{"compound": "isolated neutral Lu–Pt diatomic system", "system": "lowest electronic state found, spin-unrestricted", "method": "scalar-relativistic r²SCAN", "remark": "spin-contaminated, so the true ground state's may differ", "net number of unpaired spins (0.6 Å apart)": 1}